Crystal  Space group  Functional  Result
hafnium titanium nitride (HfTi2N)  Cmmm, #65  PET-OMat, quasi-harmonic to first order (on a structure that the potential relaxed and DFT didn't)  α_L (directional avg., 300 K, ML potential) 7.3 ppm/°C; average linear CTE (300–1000 K, MLIP) 8.1 ppm/°C; MLIP-predicted mode-averaged Gruneisen parameter at T = 300 K 1.30; linear thermal expansion coefficient along the a axis at 300 K from a machine-learning potential 6.8 ppm/°C; α_b (300 K, MLIP) 11.2 ppm/°C; α_c (300 K, MLIP) 3.8 ppm/°C
Li2MnZr2I12  P-31m  a learned potential, quasi-harmonic to first order, on a structure that the potential relaxed and DFT didn't  α_L (directional avg., 300 K, ML potential) 33.5 ppm/°C; MLIP-predicted mode-averaged Gruneisen parameter at T = 300 K 1.44; MLIP-predicted isochoric thermal pressure coefficient at 300 K 1.65 MPa/K; linear thermal expansion coefficient along the a axis at 300 K from a machine-learning potential 36.4 ppm/°C; α_b (300 K, MLIP) 36.4 ppm/°C; α_c (300 K, MLIP) 27.7 ppm/°C
yttrium rhodium boride (YRhB4)  Cmmm, #65  a learned potential, quasi-harmonic to first order, on a structure that the potential relaxed and DFT didn't  α_L (directional avg., 300 K, ML potential) 6.8 ppm/°C; average linear CTE (300–1000 K, MLIP) 8.5 ppm/°C; MLIP-predicted mode-averaged Gruneisen parameter at T = 300 K 1.57; MLIP-predicted isochoric thermal pressure coefficient at 300 K 4.33 MPa/K; linear thermal expansion coefficient along the a axis at 300 K from a machine-learning potential 5.4 ppm/°C; α_b (300 K, MLIP) 5.2 ppm/°C
intermetallic PdPt4Cd4  I4/mmm, #139  a learned potential, quasi-harmonic to first order, on a structure that the potential relaxed and DFT didn't  α_L (directional avg., 300 K, ML potential) 12.1 ppm/°C; average linear CTE (300–1000 K, MLIP) 12.4 ppm/°C; MLIP-predicted mode-averaged Gruneisen parameter at T = 300 K 2.45; MLIP-predicted isochoric thermal pressure coefficient at 300 K 6.01 MPa/K; linear thermal expansion coefficient along the a axis at 300 K from a machine-learning potential 12.5 ppm/°C; α_b (300 K, MLIP) 12.5 ppm/°C